[GGA-PBEsol] RhTe₂ (100) [Pnnm, No. 58], t_film = 13.5 Å: surface energy = 1.06 J/m²
[PBE+D2] AgCuF4 [P21/c], sheet, 2 layers (remark: doubtful: the gap is so narrow that the bands may be crossed or inverted): calculated band gap = 0.06 eV
[PBEsol+D3] low quartz (SiO₂), (0001)-oriented surface, t_film = 9.1 Å (remark: doubtful: it includes the strain energy of another functional's geometry): surface energy = 2.54 J/m² [experiment: SiO2 (quartz, P3121): mean surface energy 0.78 J/m² (powder)]
[GGA-PBE] Y₃Sc₂InN₆ [P3m1, No. 156], Ti_{Sc} (site 1 of 2), 16.7% Ti substitution: calculated widest gap near the Fermi level = 0.374 eV, calculated gap between filled and empty levels = 0.000 eV
[rSCAN] Mg₂Sc₂InGaC₄ [I4̄2m, No. 121] (remark: doubtful: the cell and its end members may not have kept one structure): energy of mixing from MgScInC2 and MgScGaC2 in the P-4m2 structure = 5.741 meV/atom
[GGA-PBEsol] Pb2TeS [R-3m], (11-20) surface, 6.5 Å film: mean distance to the nearest neighbour = 2.942 Å, distance between the film's outermost nuclei = 4.626 Å, shortest distance between two atoms = 2.862 Å
[GGA-PBEsol] NbIrSi (001) [Pnma, No. 62], t_film = 14.5 Å: surface energy = 3.15 J/m²
[GGA-PBE] CdI2-type FeBr₂, freestanding sheet, 1-layer-thick film: density of states within about 0.2 eV of the Fermi level = 0.864 states/eV per atom, spin polarisation near the Fermi level = -100 %, largest spin moment on one atom = 3.384 μB
[DFT-LDA] ZnZr2 [I4/mmm], neutral Zn vacancy, 27-atom cell: density of states within about 0.4 eV of the Fermi level = 0.970 states/eV per atom
[DFT-LDA] InGaSc2O6 [R3] (remark: doubtful: it includes the strain energy of another functional's geometry): formation energy = -2.90 eV per atom
[WC] C14 YOs₂: density of states within about 0.4 eV of the Fermi level = 0.928 states/eV per atom
[r2SCAN+rVV10] La₂ScInO₆ [P2₁/c, No. 14] (remark: doubtful): mean electron effective mass = 1.37 electron masses
[GGA-PBE] BaSr₂O₃ [P3̄m1, No. 164] (remark: doubtful: it includes the strain energy of another functional's geometry): formation energy = -2.60 eV per atom
[revPBE+D3] sphalerite-type CdTe (110), t_film = 9.1 Å: electron affinity = 3.45 eV [experiment: CdTe (zinc blende, F-43m): electron affinity 4.3 eV]
[HSE03] Cu2WS4, sheet: electron affinity = 4.01 eV
[r²SCAN] PtNiSi2 [Pmc21], (010) surface, 11.7 Å film: work function = 4.71 eV